{"formula": "amorphous InGaZnO4 cooled from the melt at 270 K/ps", "case": "O atom (bonded to 2 In, 1 Ga and 1 Zn at 1.90 to 2.25 Å), non-defective cell, melt-quench realization 8", "xc": "LAK on r²SCAN geometries", "remark": "such values missed their lab check; a learned potential made the glass", "¹⁷O quadrupole coupling constant (C_Q) [MHz]": 3.66}